Computed values

When orthorhombic LaZrOS2 in Pnma is calculated with r2SCAN+rVV10, the ρ is 5.38 g/cm^3, the energy relative to competing phases is 109 meV per atom, the cohesive energy is 6.52 eV atom⁻¹ and the density of states at the Fermi level is 0.33 per eV per atom.
When Ge2Te3I4 in P-3m1 is calculated with DFT-HSE06, the calculated Eg is 0.81 eV.
When tetragonal NaPdH2 in P4/mmm is calculated with DFT-PBEsol, the E_form is -0.29 eV atom⁻¹.
We ran r2SCAN+rVV10 with independent particles and r2SCAN+rVV10's gap, where absorption reaches 1 per μm on tetragonal magnesium indium telluride (MgIn2Te4) in I-4 and found that its optical absorption edge taken at α = 1 μm⁻¹ is 1.75 eV.
We ran r2SCAN+rVV10 on RbNa(BH4)2 in R-3m and found that its atomic volume is 11.1 Å³/atom.
When orthorhombic technetium heptoxide (Tc2O7) in Pbca is calculated with DFT-r2SCAN, the ρ is 3.58 g/cm^3, the energy relative to competing phases is -91 meV per atom and the cohesive energy is 4.98 eV atom⁻¹. In experiments on it, the density is 3.5 g/cm³.
When monoclinic RbGeCl2F in Cm is calculated with r2SCAN+rVV10, the ρ is 2.99 g/cm^3, the energy relative to competing phases is 77 meV per atom and the cohesive energy is 3.56 eV atom⁻¹.
When rhombohedral Ba2Ga2Se in R-3m is calculated with r2SCAN+rVV10, the ratio of the second-smallest to the smallest plasma frequency is 8.5.
When BaRuSb3 in I4mm is calculated with r2SCAN+rVV10, the atomic volume is 26.4 Å³/atom.
When LiPt2Al in Fm-3m is calculated with DFT-r2SCAN, the ρ is 13.27 g/cm^3, the energy relative to competing phases is 18 meV per atom, the cohesive energy is 5.13 eV atom⁻¹ and the density of states at the Fermi level is 0.48 per eV per atom.
We ran r2SCAN+rVV10 on orthorhombic potassium tribromide (KBr3) in Pnnm and found that its G is 2.8 GPa and its Young's modulus is 7.7 GPa.
We ran DFT-r2SCAN on orthorhombic CsTaMoO6 in Ima2 and found that its E_form is -2.61 eV atom⁻¹.
When rhombohedral LiFe3NiP12 in R-3 is calculated with DFT-r2SCAN, the ρ is 4.33 g/cm^3, the energy relative to competing phases is 16 meV per atom, the cohesive energy is 3.99 eV atom⁻¹ and the density of states at the Fermi level is 0.33 per eV per atom.
We ran r2SCAN+rVV10 on CdSb8As in Cm (no spin) and found that its E_form is 0.03 eV atom⁻¹.
We ran r2SCAN+rVV10 on monoclinic In4TeSe5 in Pm and found that its calculated Eg is 1.20 eV.
We ran DFT-r2SCAN on rhombohedral Ba2BiPaO6 in R-3 and found that its minimum CB to CB+1 separation ΔE_min around the CBM is 0.44 eV, its smallest energy separation to the next band among states near the valence band maximum is 1.19 eV, its absolute CBM offset between spin channels is 0.00 eV and its depth of the highest opposite-spin valence state below the valence band maximum is 0.00 eV.
We ran BEEF-vdW on orthorhombic YbSnSb in Cmcm and found that its net spin moment is 0.00 Bohr magnetons per atom.
We ran r2SCAN+rVV10 on Ag2BeCl6 in C2 and found that its E_form is -0.90 eV atom⁻¹.
When monoclinic Sb2O2(SO4) in C2 (orbitals: O S Sb) is calculated with r2SCAN+D4, the E_exf is 15.2 meV Å⁻², the relative O-s weight at the valence band edge of the isolated layer is 1 %, the proportion of oxygen p states at the top of the valence band of a free-standing single layer is 52 %, the relative S-s weight at the valence band edge of the isolated layer is 0.0 %, the proportion of sulfur p states at the top of the valence band of a free-standing single layer is 0.0 % and the relative Sb-s weight at the valence band edge of the isolated layer is 18 %.
We ran DFT-HSE06 on cubic CsNbN2 in Fd-3m and found that its calculated Eg is 2.56 eV.
When tetragonal KMgP in P4/nmm is calculated with r2SCAN+rVV10, with polar phonons by Feynman's polaron, the large-polaron mass m_pol (electrons) is 0.277 mₑ and the large-polaron mass m_pol (holes) is 1.562 mₑ.
We ran anisotropic Eliashberg theory in PBEsol on cubic RaBa in Pm-3m and found that its Tc (aniso. Eliashberg) is 0.0 K.
We ran r2SCAN+rVV10 on trigonal NaRh2AgBi2 in P-3m1 and found that its atomic volume is 21.4 Å³/atom.
We ran DFT-r2SCAN on tetragonal LiBa2NpO6 in I4/m and found that its net spin moment is 0.00 Bohr magnetons per atom.